First-principles data

| compound | space group | system | method | ΔEf [eV atom⁻¹] |
|---|---|---|---|---|
| AlRuPdIn | F-43m | - | WC | -0.41 |
| TaAu | P4/mmm, No. 123 | (3,3) superlattice | MACE-MPA-0 (machine-learned potential) | -0.09 |